Calculated properties

ordered LiMg0.5Zn0.5As (P-4m2) was studied in PET-MAD-S 1.6 (machine-learned potential), where its energy of mixing from LiMgAs and LiZnAs in the F-43m structure equals 14.46 meV/atom.